| crystal | space group | system | theory | remark | result |
|---|---|---|---|---|---|
| bilayer of GaSe-type Ga2SSe (Se-Ga-Ga-S from the bottom) on SnS2 in AbC BaaB stacking | - | atomic planes listed from the bottom, A/B/C for anions, layers strained to share one in-plane unit cell | rev-vdW-DF2 with spin-orbit coupling | not checked against measurements | calculated band gap E_g 0.53 eV |
| amorphous In-Ga-Zn oxide (In:Ga:Zn = 1:3:2) | - | O atom (bonded to 2 In, 1 Ga and 1 Zn; to 1 In, 1 Ga and 2 Zn without the defect; 3.95 Å from the defect) at interstitial H (charge +1; as a hydroxyl; nearest metals Zn at 2.3 Å, In at 2.6 Å, Ga at 2.8 Å, Zn at 2.9 Å and Ga at 2.9 Å) | HSE06 on r²SCAN geometries | such values missed their lab check; a learned potential made the glass; includes a lasting rearrangement of the glass | ¹⁷O quadrupolar coupling constant C_Q 3.37 MHz |
| amorphous phase of In-Ga-Zn-O with 1:3:6 cation stoichiometry | - | Zn atom (bonded to 4 O; 3.65 Å from the defect) at interstitial H (charge +1; as a hydroxyl; nearest metals Ga at 2.4 Å, Ga at 2.5 Å, Zn at 2.6 Å, Zn at 2.7 Å and Ga at 2.9 Å) | DFT (r2SCAN) | not checked against measurements; a learned potential made the glass; without the cell's charged background, about 0.2 eV higher per unit of positive charge; with the core hole its sign may differ | initial-state Zn 1s core-level binding energy shift relative to the Zn average in the defect-free film 0.19 eV; initial-state Zn 1s core-level shift (CLS) from the same atom's binding energy in the pristine structure 0.03 eV |
| reconstructed bare monoclinic HfO2(001) with O then replaced by 2 Cl at 2.8 per nm² | - | recoil ejection of HfCl2 from the surface, outward-normal kick to the whole HfCl2 group incl. shared ligands, 3 Hf-O and 2 Cl-Hf bonds to the surface, Hf 2.27 Å below the highest atom, 1.06 nm² cell, 0 K, one trajectory, 11.56 eV recoil, departing fragment = kicked atoms plus ligands that stayed on them, minus any that broke away | r²SCAN molecular dynamics | may be off, as the trajectory didn't conserve energy well | maximum restoring force on the departing fragment 6.14 eV/Å; Δz at F_max for the departing fragment 0.89 Å |
| Mo | Im-3m, cubic | Ru_Mo-H_i pair, cell with 108 lattice sites, defect–defect distance 2.85 Å, 2 bridging host atoms, H 4-fold coordinated to Mo | DFT (r2SCAN) | not checked against measurements | pair binding energy (positive when binding is favorable) 0.004 eV |
| shorted capacitor with a tetragonal PbTiO3 (001) ferroelectric layer (P4mm) on SrRuO3(001) with SrO termination and under Pd(001) | - | 17 cation planes thick, ending in TiO2, cubic perovskite SrRuO3 and fcc Pd strained to fit the film, abrupt single-domain model, polarized toward the top interface, planes counted from the interface that the polarization points away from | r²SCAN+rVV10 | not checked against measurements | layer-projected DOS at the Fermi energy, cation layer 1 0.010 per eV per cation; layer-projected DOS at the Fermi energy, cation layer 2 0.0018 per eV per cation; layer-projected DOS at the Fermi energy, cation layer 3 0.00026 per eV per cation; layer-projected DOS at the Fermi energy, cation layer 4 6e-05 per eV per cation; layer-projected DOS at the Fermi energy, cation layer 5 1.3e-05 per eV per cation; layer-projected DOS at the Fermi energy, cation layer 6 2e-06 per eV per cation |
| Al(C2H5)3 adsorbed on Al-terminated θ-CuAl2(001) precovered with 3.3 (Cp) per nm² | - | simulation cell of 1.83 nm² in the surface plane | rev-vdW-DF2 | this method missed its lab check on clean surfaces | E_ads (negative if bound) -1.01 eV |
| a free-standing (111) film of 6 cation layers cut from polar orthorhombic (Pca21) ZrO2 | - | polar axis c, with 1 × (OH⁻ added on the positive face and H⁺ added on the negative face), doped with 2 La for Zr and 1 O vacancy per 46 Å² cell, dopants in the outermost cation layer at the polarization's positive face | r²SCAN+rVV10 | not checked against measurements | E_sol (from h-La2O3, releasing m-ZrO2) -1.016 eV per La |
| amorphous In2O3 | - | O atom (bonded to 4 In; 2.88 Å from the defect) at interstitial H (charge +1; as a hydroxyl; nearest metals In at 2.5 Å, In at 2.6 Å, In at 2.7 Å, In at 2.8 Å and In at 3.0 Å) | LAK on r²SCAN geometries | such values missed their lab check; a learned potential made the glass | ¹⁷O quadrupolar coupling constant C_Q -1.50 MHz |
| wurtzite GaN | - | tin–iron defect pair (Sn_Ga–Fe_Ga), charge +1, spin 5/2, about Cs symmetry, nucleus: Sn with 4 N at 2.03 to 2.04 Å, part of the defect, 3.24 Å from the atom with the most spin | r²SCAN on HSE06 geometries | - | spin density integrated over the atom's Voronoi cell 0.009 electrons |
| clean AlN(10-10) surface | - | surface N atom (bonded to 3 Al, and to C of the adsorbate; 0.1 Å below the adsorbate-free surface's top heavy atom) beside intact adsorbed CoCp(CO)2, surface coverage 1.08 nm⁻² | r²SCAN ΔSCF on r²SCAN+rVV10 geometries | its lab check passed, but had no case like this | binding energy E_b of the nitrogen 1s level with respect to the vacuum level of the surface without adsorbates (calibrated to one measured line) 402.51 eV; N 1s CLS relative to the substrate component 1.40 eV; N 1s core-level shift excluding final-state screening, relative to the same line of the substrate 1.10 eV; N 1s core-level shift from the substrate line (final-state part only) 0.30 eV |
| amorphous phase of In-Ga-Zn-O with 10:1:1 cation stoichiometry | - | In atom (bonded to 6 O at 2.10 to 2.36 Å), pristine structure from quench run 6 | LAK on r²SCAN geometries | such values missed their lab check, which had only other elements; a learned potential made the glass | ¹¹⁵In C_Q 168 MHz |
| abstraction reaction CH3 + Pt(acac)2 → CH4 + Pt(CH3C(O)CHC(CH2)O)(acac) (gas phase) | - | acac: acetylacetonate | transition-state theory with Eckart tunneling on ωB97M-V//ωB97X-D3(BJ) | not checked against measurements | log₁₀ reaction probability per collision (100 °C, high-pressure limit) -8.3; log₁₀ reaction probability per collision (200 °C, high-pressure limit) -7.5; log₁₀ reaction probability per collision (300 °C, high-pressure limit) -6.8; log₁₀ reaction probability per collision (400 °C, high-pressure limit) -6.3 |
| bare Ru(0001) | - | N atom (bonded to H, C and Si; one of 2 alike) of intact adsorbed SiH2(NHtBu)2, coverage 0.63 per nm² | PBEsol ΔSCF on r²SCAN+rVV10 geometries | not checked against measurements; at best metastable, as a reacted form is lower | core-level N 1s binding-energy shift (relative to N bonded to H, C and Si in gaseous SiH2(NHtBu)2, after adding the adsorbate-free surface's work function) -0.65 eV |
| amorphous Ga-Zn-O with Ga:Zn = 5:1 | - | O atom (bonded to 3 Ga; 3.28 Å from the defect) at an O vacancy (charge 0; the missing O was bonded to 3 Ga; nearest metals Ga at 1.5 Å, Ga at 1.5 Å, Ga at 2.0 Å, Ga at 3.2 Å and Zn at 3.3 Å) | LAK on r²SCAN geometries | such values missed their lab check; a learned potential made the glass | ¹⁷O quadrupolar coupling constant C_Q 4.72 MHz |
| cubic O3Sc2 | Ia-3, cubic | vacancy–magnesium defect pair (V_O–Mg_Sc), charge -1, on the Sc site with 6 O at 2.12 Å, atom: O with 3 Sc at 2.05 to 2.13 Å and 1 Mg at 2.13 Å, 2.1 Å from the defect | HSE06 ΔSCF on r²SCAN geometries | such values missed their lab check | O 1s core-level binding energy shift from the defect-free crystal -0.59 eV |